{"compound": "Y4Pt4GaSn", "space_group": "P4/mnc", "method": "r²SCAN", "volume [Å³ per atom]": 22}